r2SCAN+rVV10 run on clean W(110), dicarbonyl(methylcyclopentadienyl)(nitrosyl)molybdenum adsorbed on a full inhibitor layer of aniline (bound by aniline → C6H6N* + ½ H2; 2.0 per nm²), simulation cell cross-section 1.48 nm² finished: d(N_ads–W_surf), shortest = 2.02 Å, d(C_ads–W_surf), shortest = 2.05 Å, height of the precursor Mo atom above the topmost heavy atom of the undisturbed layer = 0.0 Å, net QTAIM (Bader) charge of the adsorbed species = -2.88 e
r2SCAN+rVV10 run on Cu adatom on pseudomorphic 2 ML Mo/Ta(110) (remark: the added element's arrangement is assumed) finished: adatom–Mo bond length (shortest) at the lowest-barrier diffusion transition state = 2.47 Å, height above the topmost atom of the clean surface at the saddle point of the lowest-barrier hop = 1.91 Å, Bader charge at the saddle point for the most favorable hop = -0.28 e, magnitude of the Hirshfeld atomic spin population N↑ − N↓ of the adatom at the easiest hop's saddle point = 0.00 μB
optB88-vdW//r2SCAN+rVV10 run on hydroxylated m-ZrO2(-111) surface (4.5 bridging OH/nm²), reaction O-H* + MoO2Cl2 → O-MoO2Cl* + HCl at a full inhibitor layer of bis(dimethylamino)dimethylsilane (bound by SiMe2(NMe2)2 + H* → SiC4H12N* + C2H7N; 2.3 per nm²), simulation cell cross-section 1.33 nm² (remark: not checked against measurements; an unconfirmed saddle; the reference layer relaxed to a lower form) finished: ΔETS (vs. separated reactants) = 1.50 eV, reaction barrier from the adsorbed state = 1.92 eV, inhibitor-induced shift in transition-state energy (inhibited minus uninhibited surface, each at its best site) = 3.36 eV
PBEsol run on (111) twin interface in NiSi (MnP type) (remark: not checked against measurements) finished: grain boundary energy = 0.825 J m⁻²
ωB97M-V/SMD//B3LYP-D4 with 12 explicit outer waters plus a DLPNO-CCSD(T) correction found without them run on the aqueous equilibrium [GeF5(OH)]²⁻ + HF ⇌ [GeF6]²⁻ + H2O (remark: not checked against measurements, and ωB97M-V/SMD's mean absolute error on binding constants is 1.8 log units) finished: log Keq at 25 °C = 4.4
a collision-limit estimate on PBE0-D3(BJ) run on gas-phase reaction SnMe3(OSiMe3) → SnMe3 + OSiMe3 (remark: not checked against measurements) finished: log10 k∞ (s⁻¹), upper bound, 200 °C = -25.5, log10 k∞ (s⁻¹), upper bound, 300 °C = -17.6, log10 k∞ (s⁻¹), upper bound, 400 °C = -12.1
ωB97M-V//ωB97X-D3(BJ) run on IrS⁻ + S dissociation channel of isolated IrS2⁻ (remark: not checked against measurements) finished: D(0 K) = 5.09 eV
ωB97M(2)//PBE0-D3(BJ) run on gas-phase reaction SbH2(NEt2) → SbH + HNEt2 (remark: not checked against measurements) finished: reaction enthalpy ΔHr at T = 298 K = 72.9 kJ/mol